## unsupported ultrathin film of rutile-phase TiO$_{2}$ (P42/mnm) consisting of 4 cation planes parallel to (110), 2×1 cell, with 1 NH3 taken up on each face per 38 Å² cell
r2SCAN on r2SCAN+rVV10 geometries results
remark: not checked against measurements; these methods wrongly put other TiO2 phases below rutile
energy relative to bulk rutile (P42/mnm) and isolated NH$_{3}$ at 0 K: 48.1 meV per cation